Simulation summary

DFT-PBEsol predicts that a two-dimensional (2D) nanosheet of GaAlIn₂Se₂Te₂ (remark: doubtful) has an E_vac − E_CBM of 4.46 eV.

GFN1-xTB (tight binding) gives SnSi₅C₆ (Pm) a me* of 0.42 m_e.

PBE+D3(BJ) gives ReSeTe (P-6m2) a ρ_calc of 10.04 g/cc, an average nearest-neighbour interatomic distance of 2.612 Å, a lattice parameter a of 3.405 Å, a cell length c of 12.95 Å and a mean bond length between the Re site and its 6 nearest neighbours of 2.612 Å.

DFT-PBEsol predicts that Al₂Ga₃ScN₆ (P3m1) has a hole eff. mass (directional harmonic avg.) of 0.825 m_e.